Calculated properties

At the r2SCAN meta-GGA level, trigonal Gd3 N2 S1 (P-3m1) shows an absolute value of eQV_zz/h at the sulfur nucleus of 2.97 MHz and a highest zero-field quadrupole resonance frequency of the S nuclei of 1.49 MHz.